Calculated properties

formula, system, method, yellowness b*, chroma C*, share of sunlight that a flat surface absorbs [%], transmittance of daylight through a film 10 nm thick [%], width of the hyperbolic range of photon energy [eV], contrast of the reflectance between polarisations at 633 nm [points]
B27 TiSi, "wavelength: 633, thickness: 10", r2SCAN, 4, 4, 45, 27, 0.00, 1